Calculated properties

We ran r2SCAN on Co$_{4}$LuLa (space group F$\bar{4}$3m, #216) and found that its calculated band gap is 0.0 eV.
We ran r2SCAN+rVV10 on RbN3 (space group Cmcm) and found that its density ρ is 2.99 g/cm³, its decomposition energy (negative if stable) is 17 meV per atom and its crystal binding energy relative to isolated atoms is 4.03 eV atom⁻¹. Measurements on RbN3 (tetragonal, I4/mcm) find a density of 2.79 g/cm³ (298 K).